HSE06 on r²SCAN geometries predicts that an O atom (bonded to 1 In, 2 Ga and 1 Zn; 2.78 Å from the defect) at an O vacancy holding one H (charge +1; as H on metal; the missing O was bonded to 2 In and 1 Ga; nearest metals Ga at 1.9 Å, In at 2.1 Å, In at 2.5 Å, Ga at 3.5 Å and In at 3.5 Å) in amorphous InGaZnO4 (cooled at 270 K/ps) (remark: such values missed their lab check; a learned potential made the glass) has a C_Q(¹⁷O) of 3.27 MHz.